Within LDA, cubic NiFeO2 (space group Fd-3m, #227) (remark: not the ground state) is found to have a density of states within about 0.4 eV of the Fermi energy of 1.092 states/eV per atom, a spin polarization near the Fermi level of -68.24 % and a maximum site-projected spin moment of 3.682 μB. hexagonal W3KO9 (space group P6mm, #183) was studied in PBEsol, where its density of states within about 0.4 eV of the Fermi energy equals 0.128 states/eV per atom.